First-principles data

GGA-PBEsol run on FePtNi2 (space group Pmma), +3% biaxial strain in the (100) plane finished: volume per atom = 12 Å^3/atom